Task: estimate the DFT (r2SCAN) result for TeSe2 (P41212).
Answer: ρ_calc 4.956 g/cc, mean nearest-neighbor separation 2.574 Å, lattice parameter along the a axis 6.396 Å, length of lattice vector c 9.355 Å and average nearest-neighbor distance at the 2-coordinate Se site 2.688 Å

Q: What does r2SCAN+rVV10 give for Pb2TeI2 (#166)?
A: The ρ_calc is 6.764 g/cc, the mean nearest-neighbor separation is 3.240 Å, the lattice parameter along the a axis is 4.573 Å, the length of lattice vector c is 32.37 Å and the average nearest-neighbor distance at the 6-coordinate Pb site is 3.242 Å.

Q: What does DFT (r2SCAN) give for ScPt2Ag (#139)?
A: The ρ_calc is 13.69 g/cc, the mean nearest-neighbor separation is 2.831 Å, the lattice parameter along the a axis is 4.116 Å, the length of lattice vector c is 7.777 Å and the average nearest-neighbor distance at the 12-coordinate Ag site is 2.858 Å.

Q: What does DFT (r2SCAN) give for La2HfZrO7 (Cm)?
A: The ρ_calc is 5.487 g/cc, the mean nearest-neighbor separation is 2.050 Å, the lattice parameter along the a axis is 7.156 Å, the unit-cell edge length b is 10.07 Å, the length of lattice vector c is 5.637 Å and the β (conventional cell) is 100.7 deg.